Calculated properties

| Crystal | Case | Functional | Remark | Bulk-to-segregation-site energy difference for the solute, substitutional in bulk NiSi as reference (negative = exothermic segregation) [eV] |
|---|---|---|---|---|
| Sb_Si at the (110) twin boundary of MnP-type NiSi | replacing the least crowded silicon atom, one solute atom for every 0.68 nm² | r2SCAN meta-GGA | not checked against measurements | -0.21 |